First-principles data

At the HSE06 level, H interstitial in amorphous In-Ga-Zn-O (In:Ga:Zn = 3:2:1) (realization no. 2 of the 174-atom cell, electron chemical potential at the CBM, atomic reference ½H2) (remark: a learned potential made the glass; the activation energy is too high, to judge by measurements) shows a lowest formation energy plus long-range migration barrier (charge +1) of -0.05 eV.
According to transition-state theory on rev-vdW-DF2//r²SCAN+rVV10, the reaction MoO2Cl* + H2 → MoHO2* + HCl on amorphous MoO3 with 4.1 OH per nm² (a model of molybdenum's native oxide), carrying the product of O-H* + MoO2Cl2 → O-MoO2Cl* + HCl (1.46 nm² cell, gas at 10 Pa) (remark: not checked against measurements; an approximate top, which may be no true saddle; one patch of a glass that a learned potential made; the precursor's own reaction is doubtful; with estimated vibrations) has a Arrhenius activation energy of the reaction from the adsorbed state (250 °C) of 1.24 eV, a log10 of the rate constant of the reaction from the adsorbed state in s⁻¹ (250 °C) of -2.6, a log10 of the reverse rate constant in s⁻¹ (250 °C) of 10.0 and a log10 of the reaction probability per collision (250 °C) of -14.6.
According to rev-vdW-DF2, SiBrI* → SiBr* + I* on the Si/Ti-terminated C54-TiSi2(131) surface (lattice parameters a < b < c) (remark: a lower path, on which other bonds change too, may exist; the barrier may be far too high, as the path may not begin at the reactant's lowest pose; the path may not begin at the reactant's pose) has a Si-I distance in the transition state (breaking bond) of 3.26 Å, a magnitude of the transition state's imaginary frequency (rigid slab) of 78 cm-1, a net Bader charge on the adsorbate in the transition state of -0.78 e and a zero-point correction to the forward barrier of -0.02 eV.
At the DLPNO-CCSD(T)/CBS//B3LYP-D4 plus ωB97M-V/SMD solvation level, the SiHF2-H + CH3CO3H reaction (Si–H oxidation, aqueous) (1 M etchant, +3 explicit H2O, multi-step oxidation) (remark: this method missed its lab check) shows a Gibbs energy of the reactant complex relative to the separated reactants (25 °C) of 30.3 kJ/mol, a Gibbs energy of the first transition state relative to the separated reactants (Si-O forms and H transfer, 25 °C) of 36.2 kJ/mol, a Gibbs energy of the intermediate relative to the separated reactants (adduct, 25 °C) of 34.4 kJ/mol, a Gibbs energy of the second transition state relative to the separated reactants (H-O forms, Si-H breaks, O-O breaks and H transfer, 25 °C) of 75.3 kJ/mol and a Gibbs energy of the product complex relative to the separated reactants (25 °C) of -446.2 kJ/mol.
According to r²SCAN+rVV10//rev-vdW-DF2, AlCpCl adsorbed on Al/Sc-terminated Al3Sc(111) (remark: the same calculation in rev-vdW-DF2 missed its lab check; some starts fell apart, so it may be short-lived) has a formation energy (against Al(s), CH4(g), HCl(g) and H2(g)) of 4.02 eV.
According to ωB97M-V//ωB97X-D3(BJ), the gas-phase dissociation IrCp(CO)(PMe3) → IrCp(CO) + PMe3 (remark: not checked against measurements; a ground state's spin is unsure) has a bond dissociation energy at 0 K of 3.09 eV.
According to LAK on r²SCAN geometries, an O atom (bonded to 2 In, 1 Ga and 1 Zn; 2.64 Å from the defect) at an O vacancy holding one H (charge -1; as H on metal; the missing O was bonded to 1 In, 1 Ga and 2 Zn; nearest metals Zn at 2.0 Å, In at 2.1 Å, Zn at 2.3 Å, Ga at 2.4 Å and Zn at 2.9 Å) in amorphous phase of In-Ga-Zn-O with 5:1:6 cation stoichiometry (remark: such values missed their lab check; a learned potential made the glass; it may ionize in a larger cell; metals trap two of the electrons, and in HSE06 such forms are almost never as stable as charge +1) has a quadrupole coupling C_Q of ¹⁷O of 3.04 MHz.
According to r²SCAN+rVV10 on rescaled rev-vdW-DF2 geometries, diffusion of subsurface N toward the Ni/Si-terminated NiSi(111) surface (axes b < a < c, the most weakly bound atom of an adsorbed layer of 5.2 N atoms/nm² (4 per cell), with the others left on the surface, from its most stable site up to 2.15 Å deep to that on the surface) (remark: not checked against measurements; the layer reconstructs the surface, and other reconstructions may be lower) has an overall barrier (without zero-point energy) of 0.41 eV.